Calculated properties

amorphous SiO2 surface with an OH density of 4.1 nm⁻², reaction [C2H5O]* + MoOCl4 → Cl* + [C2H5O]MoOCl3 at a full inhibitor layer of ethanol (bound by EtOH + OH* → C2H5O* + H2O; 3.4 per nm²), less one molecule per cell,, in-plane cell area 1.45 nm², pressure of the gas 10 Pa by transition-state theory on rev-vdW-DF2//r2SCAN+rVV10 (remark: not checked against measurements; one patch of a glass that a learned potential made; the slab has a lower form; with estimated vibrations) → log10 of the rate constant from the adsorbed state in s⁻¹ at 400 °C 2.7